First-principles data

NaAl<sub>3</sub>O<sub>6</sub>H<sub>2</sub> [R-3m, No. 166]
functional: a symmetry test for piezoelectricity
max. k_t²: 0.0 %
maximum longitudinal piezoelectric strain coefficient: 0.0 pC/N
absolute c-axis piezoelectric strain coefficient d<sub>33</sub>: 0.0 pC/N
maximum longitudinal piezoelectric stress coefficient: 0.00 C/m2
largest thin-film transverse piezoelectric coefficient e31,f: 0.00 C/m2
maximum longitudinal piezoelectric voltage coefficient: 0.0 mV m/N

In4Se3 [Pnnm], temperature: 600, bands: hse06, carriers: electrons, doping: 19
functional: r2SCAN's bands fitted to HSE06's (with spin-orbit coupling)
bandgap of the input band structure (HSE06 with SOC): 0.59 eV

δ-TiH2 [Fm-3m], (331) surface
functional: r2SCAN meta-GGA
surface energy σ: 1.54 J m⁻²

BeTe [F-43m, No. 216]
functional: a model fitted to full electron-phonon transport (PBEsol, on bands fitted to HSE06's, with spin-orbit coupling)
p-type PF_max (averaged over directions, model fitted to full electron-phonon matrix elements): 27 μW/(cm K²)

FeSc(BO<sub>3</sub>)<sub>2</sub> [R-3, No. 148]
functional: r2SCAN+U
net magnetization: 0.00 μB per atom

CuCoO<sub>2</sub> [C2/m, No. 12]
functional: Meep, on r2SCAN+U with the gap of HSE06
wire grid polarizer contrast ratio at 248 nm: 9.8 dB
transmittance of the wire-grid polariser at a wavelength of 248 nm: 64 %

Be<sub>2</sub>GaO<sub>2</sub>(BO<sub>3</sub>) [Imma, No. 74], (130) slab
functional: r2SCAN meta-GGA
remark: may be polar
surface energy σ: 1.23 J m⁻²

NH<sub>4</sub>AlGeO<sub>4</sub> [I-4, No. 82]
functional: HSE06 hybrid DFT
calculated direct band gap: 6.00 eV

MnCrN<sub>2</sub> [P4/mmm, No. 123]
functional: r2SCAN meta-GGA
net magnetization: 0.00 μB per atom

K<sub>2</sub>LiAsO<sub>3</sub> [C2/m, No. 12], temperature: 300
functional: Boltzmann equation in PET-MAD, on a structure that the potential relaxed and DFT didn't
average lattice thermal conductivity at room temperature from the Boltzmann transport equation with a machine-learned potential: 1.32 W/m·K
BTE-calculated κ<sub>latt</sub> in the direction of easiest heat flow at room temperature (ML interatomic potential): 1.63 W/m·K
min. principal κ<sub>L</sub> (300 K, BTE, MLIP): 1.02 W/m·K
ratio of largest to smallest principal lattice thermal conductivity at room temperature from the phonon Boltzmann equation with a machine-learnt potential: 1.60
directionally averaged lattice thermal conductivity κ<sub>L</sub> of the isotopically pure crystal at room temperature from the phonon BTE with an ML potential: 1.32 W/m·K
avg. phonon linewidth/frequency (300 K, BTE, ML potential): 6.50 %

Sc<sub>2</sub>Ta<sub>2</sub>C<sub>3</sub>N [I4/mmm, No. 139]
functional: r2SCAN meta-GGA
hyperbolic bandwidth: 0.00 eV
chroma C*: 3
CIELAB lightness: 67
a*: -1
CIELAB yellow-blue coordinate b*: -3
lowest plasma energy E<sub>p</sub> over electric-field directions: 4.94 eV

LiNiPtSb [P4/nmm, No. 129]
functional: PBEsol, from the Fermi surface
average plasma frequency: 5.10 eV

TiWRe<sub>2</sub> [R-3m, No. 166]
functional: DFT (PBEsol)
calculated band gap: 0.00 eV

SnP [Pnnm]
functional: r2SCAN+rVV10
formation enthalpy: 0.03 eV per atom

YBi<sub>6</sub>Sb<sub>4</sub>As<sub>3</sub> [R3, No. 146]
functional: r2SCAN+rVV10
density: 8.05 g/cm3
energy above the lowest-energy combination of other phases: 116 meV per atom
atomisation energy per atom: 3.02 eV per atom

La3BiO7 [Cmcm]
functional: strained cells' levels (r2SCAN, without spin-orbit coupling)
valence-band deformation potential: 2.0 eV

MnPdPt<sub>2</sub>O<sub>6</sub> [Cmmm, No. 65], (110) slab
functional: r2SCAN+U
remark: may be polar
surface energy σ: 1.48 J m⁻²

Mg3TiWN5 [Cm]
functional: r2SCAN, for the best-conducting or the mean polarisation
lowest plasmon resonance energy (max-conductivity or avg. polarization): 1.57 eV

Zr<sub>2</sub>O [P-31m, No. 162]
functional: r2SCAN meta-GGA
density: 6.91 g/cm3
energy above the lowest-energy combination of other phases: -3 meV per atom
atomisation energy per atom: 6.73 eV per atom
electronic density of states at the Fermi level N(E<sub>F</sub>): 0.33 per eV per atom

Ag<sub>3</sub>VS<sub>4</sub> [P-43m, No. 215]
functional: G₀W₀@r2SCAN
hot-electron lifetime 15 eV above the conduction band edge (G0W0): 0.58 fs

La2Si2O7 [Pnma]
functional: r2SCAN meta-GGA
formation enthalpy: -3.47 eV per atom

ZnGa<sub>4</sub>Se<sub>5</sub> [P-3m1, No. 164]
functional: r2SCAN meta-GGA
modulus of rigidity: 14 GPa
Young's modulus: 35 GPa

Rb<sub>4</sub>Cu<sub>2</sub>HgO<sub>4</sub> [C2/m, No. 12]
functional: r2SCAN+U
modulus of rigidity: 11 GPa
Young's modulus: 29 GPa

MgNiP<sub>2</sub>O<sub>7</sub> [P1, No. 1]
functional: HSE06 hybrid DFT
volume per atom: 10.7 Å3/atom